{"compound": "LiNaClBr", "space_group": "R3m", "system": "(0001)-plane biaxial strain: -3%", "method": "DFT (PBE)", "elastic strain energy [meV/atom]": 6.490, "mean in-plane stress σ∥ (positive = tensile) [GPa]": -1.653}
{"compound": "TiAsCl", "space_group": "P3m1", "method": "DFT-LDA", "remark": "without LO-TO splitting", "top zone-centre optical mode [cm⁻¹]": 329}
{"compound": "ZrCo3B2", "space_group": "P6/mmm", "method": "r2SCAN meta-GGA", "density of electronic states g(E) within roughly 0.2 eV on either side of the Fermi level [states/eV per atom]": 0.492}
{"compound": "TiTaCSi", "space_group": "R3m", "method": "DFT (PBE)", "mass density [g/cc]": 8.180, "average distance from each atom to its closest neighbor [angstrom]": 2.292, "length of lattice vector a [angstrom]": 3.079, "lattice constant c [angstrom]": 19.95, "average distance from the Ti site to its 3 nearest neighbors [angstrom]": 2.110}